Computed values

| Formula | Case | Functional | Remark | Change in adsorption energy from the clean surface (positive if weaker) [eV] |
|---|---|---|---|---|
| further H atom added to Rh(111) with an existing H coverage of 12.7 atoms nm⁻² | 1.57 nm² cell | rev-vdW-DF2 | this method missed its lab check on clean surfaces; the clean surface's cell may differ in width | 0.06 |
| CH2OH/Ru(10-15) with 1.8 preadsorbed C6H5C2H5 per nm² | 1.69 nm² cell, PhEt: ethylbenzene | optB88-vdW//rev-vdW-DF2 | the same calculation in rev-vdW-DF2 missed its lab check on clean surfaces; the clean surface's cell may differ in width | 0.45 |
| MoOCl4 adsorbed on Mo(110) precovered with 10.7 NH per nm² | 1.12 nm² cell | RPBE//rev-vdW-DF2 | the same calculation in rev-vdW-DF2 missed its lab check on clean surfaces; the layer rearranges into a higher form than its reference, and a lower one may exist; an adsorbed state may be short-lived; it may split as it lands | 2.74 |
| NH2NH on MeCp-covered Ir(111) (MeCp coverage 1.2 nm⁻²) | 1.61 nm² cell | r²SCAN+rVV10//rev-vdW-DF2 | the same calculation in rev-vdW-DF2 missed its lab check on clean surfaces; the clean surface's cell may differ in width | 0.35 |